| formula | space group | system | theory | remark | low-frequency dielectric constant |
|---|---|---|---|---|---|
| GaAlPAs | P3m1 | +3% biaxial strain in the (0001) plane, other dimensions held | PBEsol | doubtful | 13.8 |
| LiHS | Pmc21 | - | PBEsol | - | 5.3 |